DFT results

Calculations on monoclinic Ba2LaNbO6 in #12 ([010]–[100] shear strain: +4.5%) with PET-OMat-S (machine-learned potential) yield an energy relative to the unstrained cell of 3.581 meV/atom and a shear stress of 1.611 GPa.
Calculations on Sc5MnPd4 in P4/mmm (spins alternating (110) planes) with r2SCAN yield a density of states within about 0.4 eV of the Fermi level of 0.756 states/eV per atom.
With GLLB-SC, we obtain for tetragonal SrPbZn2Cl8 in #82 (constrained to the SrCaZn2Cl8 lattice) a theoretical band gap of 6.71 eV.
With HSE06, we obtain for monoclinic Ca5In in #12 a volume of 38.2 Å³ per atom.
Calculations on CsRb2TcO4 in I-4 with LDA (remark: doubtful: it relaxed to a cell whose proportions differ from the given one's by over 8%) yield a formation energy of -1.79 eV per atom.
With HISS, we obtain for rhombohedral CdMn3Se2Te2 in #160 (at a pressure of 1.5 GPa) (remark: not the ground state) a magnetic moment of 1.88 μB per atom.
Calculations on tetragonal MnIr4CuAl2 in #123 with PET-OMat-S (machine-learned potential) yield an elastic constant C44 of 138.0 GPa, a highest zone-centre vibration of the computed cell of 349.5 cm⁻¹, a Poisson's ratio (Hill average) of 0.306, a longitudinal speed of sound in a polycrystal of 4.994 km/s, a transverse speed of sound in a polycrystal of 2.642 km/s and an elastic Debye temperature of 368.4 K.
With r2SCAN, we obtain for L12 PtNi3 in Pm-3m (+1.2% shear strain between [110] and [001]) a largest spin moment on one atom of 0.852 μB.